With r2SCAN, we obtain for La4Rh (I41/amd, no. 141) a bulk modulus of 34 GPa. Calculations on BaSrIrCu (R3m, no. 160) with r2SCAN+rVV10 yield a bulk modulus of 28 GPa.